Calculated properties

SrPbZrHfO6 (Pm) | r²SCAN | theoretical band gap: 3.73 eV